Crystal, Space group, Functional, Result
Ag₄SeF, P2₁/m, r2SCAN, interband ε2 (0.5 eV) 5.5; interband ε2 (0.75 eV) 7.4; interband ε2 (1 eV) 7.1; interband ε2 (1.25 eV) 5.2; interband ε2 (1.5 eV) 6.9; interband ε2 (2 eV) 8.0
BiSn2S4, R-3m, r2SCAN+rVV10, "electrons per atom (filled shells, S 3p) 4.6; band centre from the Fermi level (filled shells, S 3p) -3.33 eV"
ZrTi2Cu2Zn2, C2/m, r2SCAN, mean Bader charge (Zr) 1.08 e; mean Bader charge (Ti) 1.08 e; mean Bader charge (Cu) -0.87 e; mean Bader charge (Zn) -0.75 e
Tl₆OSe₂, C2/m, r2SCAN+rVV10, "electrons per atom (filled shells, Se 4p) 4.5; band centre from the valence band top (filled shells, Se 4p) -2.65 eV"
SrSn3I8, R-3m, r2SCAN+rVV10, distance to the next valence band 0.01 eV
Pu₂Br₃F, C2/m, r2SCAN+U, mean Bader basin volume (Pu) 23.8 Å³; mean Bader basin volume (Br) 36.2 Å³; mean Bader basin volume (F) 12.9 Å³
PtAsS₄, C2/m, r2SCAN+rVV10, nearest neighbours (Pt–S) 2.38 Å; nearest neighbours (As–S) 2.47 Å
MgCd₂UO₆, P2₁/c, r2SCAN shifted to the HSE06 gap, refractive index at long wavelengths 2.08; electronic permittivity 4.33; refractive index at 589 nm 2.14; birefringence at long wavelengths 0.042; birefringence at 589 nm 0.044; Abbe number 27
Sr3Au3Ga8, C2/m, r2SCAN, nearest neighbours (Au–Ga) 2.62 Å; nearest neighbours (Ga–Ga) 2.68 Å; nearest neighbours (Sr–Ga) 3.17 Å; nearest neighbours (Sr–Au) 3.28 Å
Zr6InGa, Pm-3, r2SCAN, volume 21.7 Å³/atom
Rb₃CeY₂Te₆, C2/m, r2SCAN+rVV10, mean electron mass 10.00 m_e
Rb2NaPBr6, Fm-3m, r2SCAN+rVV10, distance to the next valence band 0.45 eV
CmIO₅, C2/c, r2SCAN, electron density of states mass 0.54 m_e; effective density of conduction states at 300 K 1e+19 per cm³; distance to the next conduction band of its spin 1.79 eV; hole mass 5.2 m_e; hole density of states mass 8.2 m_e; effective density of valence states at 300 K 5.9e+20 per cm³
BaNi3Ga2, C2/m, r2SCAN, plasma frequency 3.46 eV; rms Fermi velocity 4.02 ×10⁵ m/s; resistivity times mean free path 17.3 ×10⁻¹⁶ Ω m²; lowest plasma frequency 1.77 eV; highest plasma frequency 4.17 eV; resistivity times mean free path along best axis 12.2 ×10⁻¹⁶ Ω m²
Na₆UO₆, R3̄, HSE06, calculated band gap 4.22 eV
Zr₃Rh₂Cu, Cmmm, r2SCAN, interband ε2 (0.5 eV) 54; interband ε2 (0.75 eV) 58; interband ε2 (1 eV) 42; interband ε2 (1.25 eV) 32; interband ε2 (1.5 eV) 24; interband ε2 (2 eV) 11